| Compound | Case | Theory | Remark | Energy of the +2/+1 transition level relative to the valence-band edge of ZnO [eV] | Thermodynamic transition level (+2/+1), energy below the conduction band edge of ZnO [eV] | (+2/+1) charge transition level above the a-Al2O3 VBM [eV] | (+2/+1) charge transition level below the CBM of amorphous Al2O3 [eV] | Energy of the +1/0 transition level relative to the valence-band edge of ZnO [eV] | Thermodynamic transition level (+1/0), energy below the conduction band edge of ZnO [eV] |
|---|---|---|---|---|---|---|---|---|---|
| near-interfacial O vacancy in the am-Al2O3/ZnO(11-20) heterostructure | d = 2.4 Å from interface 2 into ZnO, NN: 4 Zn | HSE06 | one site in one model; a metastable level; not converged with the cell's size; this method missed its lab check | 2.16 | 0.37 | 2.75 | 2.69 | 1.78 | 0.74 |